Calculated properties

PtRhB2 (F222) was studied in PET-OMat-S (machine-learned potential), where its highest Γ-point phonon frequency of the simulation cell equals 802.5 cm^-1.

Within r²SCAN+rVV10, Sn3NO4F3 (R3) is found to have a calculated lowest direct bandgap of 1.866 eV.

Gd3RbNa2S6 (C2/m) was studied in HSE06, where its largest local magnetic moment (spin contribution) equals 7.014 Bohr magnetons.

Within r²SCAN+D3(BJ), Zr3S3Se2Te (Cm) (+0.75% biaxial strain in the (001) plane) is found to have a longest Se–neighbour distance in the first coordination sphere of 2.726 Å and a strain perpendicular to the (001) plane of -0.371 %.

Within SG4, Ti4TaRh3 (P4/mmm) (on the lattice of Ti4TaCu3) is found to have an electronic DOS in a window of about ±0.2 eV centered on the Fermi energy of 1.076 states/eV per atom.

YZnGa2 (P4/mmm) was studied in PBEsol, where its mean atomic volume equals 18.3 Å3/atom.

RbKCaSnO4 (P2/m) was studied in PBEsol, where its mean atomic volume equals 15.2 Å3/atom.

roquesite (copper indium sulfide) (-3% biaxial strain in the (100) plane, other dimensions held) was studied in r²SCAN, where its total energy per atom referenced to zero strain equals 20.32 meV/atom and its half-trace of the in-plane stress tensor (compression negative) equals -5.484 GPa.

SiSSe (Cmmm) was studied in optPBE-vdW, where its calculated lowest direct bandgap equals 1.917 eV.

Within PET-MAD-S 1.6 (machine-learned potential), K2Na2MgZn3P4 (Fmm2) is found to have an incompressibility of 30 GPa.

ZnTlAlS3Te (P1) was studied in r²SCAN, where its mean atomic volume equals 25.5 Å3/atom.

TaNbCo2SiGe (I-4) was studied in HSE06, where its calculated E_gap equals 1.75 eV.